Calculated properties

Crystal	Space group	System	Method	Remark	Result
pair of neutral Zn and La atoms in vacuum	-	state: lowest found, energy reference: free atoms	scalar-relativistic LDA	not checked against measurements	interaction energy (1.3 Å apart) 47.08 eV; interaction energy (1.4 Å apart) 31.51 eV; interaction energy (1.5 Å apart) 21.10 eV; interaction energy (1.6 Å apart) 14.13 eV; interaction energy (1.8 Å apart) 6.294 eV; interaction energy (2 Å apart) 2.400 eV
C (carbon)	Fd-3m	vacancy next to the H interstitial (Va_C–Hᵢ), S = 3/2 center, net charge 0, symmetry ~C3v	DD-PBE0 on HSE06 geometries	such values missed their lab check; a state with opposed spins is lower; not HSE06's ground state; not corrected for spin contamination	zero-field splitting D (spin-spin part only) 1887 MHz; size of the zero-field splitting E (spin-spin part only) 0.00 MHz
bare buckled-dimer Si(100), p(2×2) cell, following HCl adsorption to 5.1 × 10¹⁴ molecules cm⁻²	-	removal of one surface atom as SiCl4(g), lateral cell area of 1.18 nm²	r2SCAN+rVV10	not checked against measurements; a rebuilt layer, which a real surface needn't reach; an upper bound	removal energy (at the easiest site found, with any ligands taken from the surface) 4.13 eV
unsupported 6-cation-layer ZrO₂ (100) slab cleaved from the monoclinic P21/c phase	-	pristine surfaces, ε_biaxial = -3%	r2SCAN+rVV10	the same calculation in HSE06 missed its lab check; the k-mesh can miss a band edge	ionisation energy (from the bulk band edge, mean of both faces) 7.69 eV
unsupported 5-cation-layer HfO₂ (111) slab cleaved from the monoclinic P21/c phase	-	pristine surfaces, ε_biaxial = -3%	r2SCAN+rVV10	the same calculation in HSE06 missed its lab check; the k-mesh can miss a band edge	ionisation energy (from the bulk band edge, mean of both faces) 7.63 eV
amorphous Ga-Zn-O with Ga:Zn = 2:1	-	O atom (bonded to 3 Ga; 3.30 Å from the defect) at an O vacancy holding two H (charge +2; as one H on metal and a hydroxyl; the missing O was bonded to 3 Ga; nearest metals Ga at 1.6 Å, Ga at 2.0 Å, Ga at 2.3 Å, Zn at 3.1 Å and Ga at 3.2 Å)	DFT (r2SCAN)	not checked against measurements; a learned potential made the glass; without the cell's charged background, about 0.2 eV higher per unit of positive charge; with the core hole its sign may differ	initial-state O 1s binding-energy shift (relative to its element's mean in the defect-free film) 0.34 eV; initial-state O 1s binding-energy shift (relative to the same atom without the defect) 0.56 eV
P at the Σ5 symmetric tilt grain boundary with [001] tilt axis and (310) GB plane in bcc Mo	-	substitutional at the most open Mo site, one solute per 0.78 nm²	DFT (r2SCAN)	this method missed its lab check	segregation energy from a substitutional site in bulk Mo (negative if bound) -0.95 eV
Ir-Al compound IrAl	Pm-3m	free-standing wire, 0.81 nm across and running along [111],, Al₁₀Ir₁₀ per period, 20 atoms in total	PBEsol on rescaled r2SCAN geometries	-	density of states at the Fermi level 0.604 states/(eV atom)